Calculated properties

trigonal InGaAl6N8 in P3m1, trigonal by PET-MAD-S 1.6 (machine-learned potential) → Hill shear modulus 107.2 GPa, Hill-averaged Young's modulus 269.2 GPa, elastic modulus C11 339.4 GPa, elastic modulus C12 113.6 GPa, elastic modulus C13 98.03 GPa, elastic modulus C33 351.2 GPa
HfSnO4 in Pmn21 by PET-OMAD-S (machine-learned potential) → Hill shear modulus 83.37 GPa, Hill-averaged Young's modulus 218.4 GPa, Poisson's ratio (Hill) 0.310, longitudinal acoustic velocity (polycrystalline average) 5.543 km/s, S-wave velocity of the polycrystalline material 2.910 km/s, elastic Debye temperature θD 447.5 K
Ba2CaZn3O3S3 in R3 by MACE-MPA-0 (machine-learned potential) → Hill shear modulus 22.78 GPa, Hill-averaged Young's modulus 60.17 GPa, highest Gamma-point phonon wavenumber of the calculated cell 498.4 cm-1, E_mix (ref. BaZnOS and CaZnOS, both P3m1) 2.323 meV atom⁻¹, Poisson's ratio (Hill) 0.321, longitudinal acoustic velocity (polycrystalline average) 4.423 km/s
tetragonal MgHgSiGeAs4 in I-4, tetragonal by DFT (PBEsol) → Hill shear modulus 27.77 GPa, Hill-averaged Young's modulus 72.46 GPa, elastic modulus C11 89.59 GPa, elastic modulus C12 49.01 GPa, elastic modulus C13 50.02 GPa, elastic modulus C33 79.34 GPa